First-principles data

| formula | symmetry | method | formation energy per atom [eV per atom] |
|---|---|---|---|
| Cu₂O₄SiZn | C2/m, monoclinic | GGA-PBEsol | -1.50 |